{"formula": "cubic perovskite SrZrO3", "xc": "GW (G0W0@PBE)", "calculated band gap [eV]": 5.0}
{"formula": "AuCuSnBi", "sg": "P3m1", "xc": "DFT (PBEsol)", "remark": "without LO-TO splitting", "highest zone-center phonon [cm-1]": 196}